First-principles data

Calculations on SnAsSe2 (P21/m) with SevenNet-l3i5 (machine-learned potential) yield a formation energy of -0.20 eV/atom.
Calculations on Nb3Cr3C2N4 (P3m1) with PBEsol yield a formation energy of -0.64 eV/atom.
With HSE06, we obtain for Ni3Ag (Pmm2, no. 25) (remark: doubtful) a formation energy of 0.12 eV/atom.
Calculations on Cd2SSe (R3m) with LDA yield a formation energy of -0.43 eV/atom.
Calculations on Zn2Sn2As3P (C2, no. 5) with PET-OMat-S (machine-learned potential) yield a formation energy of -0.19 eV/atom.
Calculations on Pt12In2AlGa (I4/mmm, no. 139) with r²SCAN (remark: doubtful: it includes the strain energy of another functional's geometry) yield a formation energy of -0.51 eV/atom.
With PBEsol, we obtain for KNaNb2Se6 (Cmm2, no. 35) a formation energy of -0.81 eV/atom.
With PET-MAD-S 1.6+D3(BJ) (machine-learned potential), we obtain for MgCdHgSe3 (C2221, no. 20) a formation energy of -0.81 eV/atom.
Calculations on GeSb2Se2Te2 (R-3m, no. 166) with LDA yield a formation energy of -0.01 eV/atom.
Calculations on titanium orthosilicate (Cmmm, no. 65) with r²SCAN yield a formation energy of -3.04 eV/atom.
With MACE-MPA-0 (machine-learned potential), we obtain for CrNi2Sn (Pm-3m, no. 221) (remark: not the ground state) a formation energy of 0.04 eV/atom.
Calculations on ordered Sn0.4Si0.2Ge0.4 (Cm, no. 8) with r²SCAN yield a formation energy of 0.09 eV/atom.
With MS-PBEl, we obtain for ordered InSe0.5S0.5 (P21/m, no. 11) (remark: doubtful: it includes the strain energy of another functional's geometry) a formation energy of -0.49 eV/atom.
With PBEsol, we obtain for Fe2CoPt (I4/mmm, no. 139) a formation energy of -0.07 eV/atom.
Calculations on Sr2CuMn3P4 (P-4m2, no. 115) with r²SCAN yield a formation energy of -0.71 eV/atom.
With MACE-MPA-0 (machine-learned potential), we obtain for Pd6CoNi2Sn3 (C2/m, no. 12) a formation energy of -0.31 eV/atom.
With PBEsol, we obtain for TiNi2Pd2Cu3 (P4mm, no. 99) a formation energy of -0.28 eV/atom.
Calculations on CsCrSe2 (R-3m) with r²SCAN yield a formation energy of -1.07 eV/atom.
With AM05, we obtain for Pt4Cu3Al (I4/mmm, no. 139) (remark: doubtful: it includes the strain energy of another functional's geometry) a formation energy of -0.43 eV/atom.
Calculations on LiScPb2O6 (R3) with SevenNet-0+D3(BJ) (machine-learned potential) yield a formation energy of -1.78 eV/atom.
With PBEsol+D3, we obtain for AlBiTe (Pnma, no. 62) (remark: doubtful: it includes the strain energy of another functional's geometry) a formation energy of -0.18 eV/atom.
Calculations on Sc3RuIr2Ga3 (P-62m, no. 189) with r²SCAN yield a formation energy of -0.85 eV/atom.
Calculations on MgGa2HfN4 (P2/m, no. 10) with PET-MAD-S 1.6 (machine-learned potential) yield a formation energy of -0.92 eV/atom.
With PBEsol, we obtain for fluorite-type silicon(IV) oxide (Fm-3m, no. 225) a formation energy of -1.76 eV/atom. When SiO2 (quartz α) is measured, the formation enthalpy is -910.9 kJ/mol.
With r²SCAN, we obtain for ordered W0.75Mo0.25O3 (Pmmm, no. 47) a formation energy of -2.21 eV/atom.
With r²SCAN, we obtain for Ca6CTeCl6 (P4/mmm) a formation energy of -1.97 eV/atom.
Calculations on Sc2RePt3Si4 (P-4m2) with PBEsol yield a formation energy of -0.88 eV/atom.
Calculations on HfZrTi2Pd2 (I4/mmm, no. 139) (I4/mmm-ordered, unlike-pair fraction 80%) with BEEF-vdW (remark: doubtful: it includes the strain energy of another functional's geometry) yield a formation energy of -0.43 eV/atom.
Calculations on Pb3CdS4 (P4/mmm, no. 123) with r²SCAN yield a formation energy of -0.65 eV/atom.
With LDA, we obtain for MoPdPt (Cmmm, no. 65) a formation energy of -0.26 eV/atom.
With PBEsol, we obtain for YPd2P2 (P4/nmm, no. 129) a formation energy of -0.97 eV/atom.
Calculations on ZrPd2NiSi4 (Pm, no. 6) with HSE06 (remark: doubtful: it includes the strain energy of another functional's geometry) yield a formation energy of -0.55 eV/atom.